* 3C-SiC, substitutional molybdenum impurity at the carbon site (Mo_C), 1E20 defects/cm3 of charge +2, Mo relaxes away from the ideal site, phonon scattering by carriers not included: PBEsol (partly with r2SCAN force constants) + T-matrix and Boltzmann transport (remark: the same calculation in r2SCAN missed its lab check on dopants that give free carriers; may not be converged in the phonon mesh; from a small supercell, whose images affect the defect strongly) κ_L (300 K, defect mass perturbation only) 195 W m-1 K-1